Crystal & Space group & Case & Theory & Remark & Formation energy [eV] \\
\hline
2H-tungsten(IV) selenide & - & point defect Va_Se (q = 0), 24-atom cell, W-rich & SevenNet-0+D3(BJ) (machine-learned potential) & - & 2.2 \\
BiCuSeO & P4/nmm & neutral Se vacancy, 32-atom cell, from the pure elements & PET-OMat-S+D3(BJ) (machine-learned potential) & - & 2.6 \\
Al₄Ba & I4/mmm, No. 139 & point defect Va_Al (q = 0) (4-fold site), 25-atom cell, Ba-rich & GGA-PBEsol & - & 1.0 \\
CoMoNi₃Si₇ & R3m, No. 160 & point defect Coᵢ (q = 0), 36-atom cell, from the pure elements & SevenNet-0 (machine-learned potential) & - & -0.5 \\
AsGa₂N & P-4m2, No. 115 & point defect Va_As (q = 0), 32-atom cell, from the pure elements & PBE+D3 & doubtful: it includes the strain energy of another functional's geometry & -0.6 \\
CsLuS₂ & P6₃/mmc, No. 194 & point defect Va_Lu (q = 0), 32-atom cell, from the pure elements & GGA-PBE & doubtful: it includes the strain energy of another functional's geometry & 9.4 \\
In2GaAs3 & I-4m2 & neutral As vacancy (next to 4 In), 30-atom cell, from the pure elements & rev-vdW-DF2 & doubtful: it includes the strain energy of another functional's geometry & 1.4 \\
C16 FeZr₂ & - & point defect Hᵢ (q = 0), 24-atom cell, Zr-rich & r2SCAN meta-GGA & - & -0.4 \\